Computed values

| crystal | case | functional | remark | result |
|---|---|---|---|---|
| SiOCH<sub>3</sub>/HfSi(210) adsorption system (Si-terminated surface, crystal axes chosen so that b < c < a) | - | rev-vdW-DF2 | - | shortest bond from adsorbate O to surface Hf 2.15 Å; shortest bond from adsorbate Si to surface Si 2.44 Å; shortest bond from adsorbate Si to surface Hf 2.74 Å; C-H bond length within the adsorbate 1.10 Å; C-O bond length within the adsorbate 1.44 Å; O-Si bond length within the adsorbate 1.82 Å |
| clean monoclinic HfO<sub>2</sub>(001) substrate after O<sub>3</sub> adsorption | coverage 0.95 × 10¹⁴ cm⁻², molecular state | r²SCAN+rVV10 | the surface is metastable, as it has a lower form; at best metastable, as a reacted form is lower in r2SCAN+rVV10; a bond of the surface opens | shortest bond from adsorbate O to surface Hf 2.09 Å; shortest bond from adsorbate O to surface O 1.47 Å; largest change in O-O bond length on adsorption 0.255 Å |